Simulation summary

We ran GGA-PBE on 2H delafossite AgCoO2 (11-20) (film thickness 5.8 Å) and found that its surface formation energy is 1.24 J m-2.
When a (11-20) slab of hafnium vanadium nitride HfVN2 (#187) (film thickness 7.4 Å) is calculated with PET-OMAD-S (machine-learned potential), the surface formation energy is 2.40 J m-2.